DFT results

Calculations on HfNF (space group C2221) with r2SCAN meta-GGA yield a driving force (−ΔE) for reaction with solid copper of 0.00 eV per Cu atom and a first-step mass gain due to Cu uptake of 0.0 %.

With r2SCAN meta-GGA, we obtain for Ta2N3Cl (space group C2/m) (remark: the crystal is unstable) a driving force (−ΔE) for reaction with solid copper of 0.10 eV per Cu atom.